Task: estimate the hybrid DFT (HSE06) result for PbTi2O5 [Pmmn].
Answer: formation energy per atom -2.67 eV atom⁻¹

Q: What does DFT (r2SCAN) give for the (110) Y₃GaS₆ surface [Cmc2₁]?
A: The surface energy σ is 0.63 J m-2.